(101)-oriented alpha-cristobalite SiO₂ with 4.9 Q3 Si-OH surface sites per nm², band of the La-O stretch of OH bonded to La (one mode per cell) at the reacting site before the step La-O-H* + HfCl4 → La-O-HfCl3* + HCl (earlier: LaCp3 binds at O-H and loses Cp as CpH, then H2O replaces the grafted group's Cp with OH, releasing CpH (twice)), cell area 1.6 nm² | r²SCAN+rVV10 (remark: such values missed their lab check in r2SCAN+rVV10; other bonds also changed, which the equation doesn't show; less sure, as it couples to atoms that were held) | harmonic wavenumber 534 cm-1 | harmonic wavenumber with D in place of H 527 cm-1
β-Si₃N₄(0001) with 6.0 NH₂/nm² and 6.0 NH/nm², band of the scissor of NH2 bonded to Si (3 modes per cell) at the reacting site before the step N-H* + Ru(EtCp)(dmpd) → N-Ru(EtCp)* + Hdmpd (dmpd = 2,4-dimethylpentadienyl), cell area 1.5 nm² | rev-vdW-DF2 (remark: such values missed their lab check in r2SCAN+rVV10) | harmonic wavenumber (intensity-weighted mean) 1481 cm-1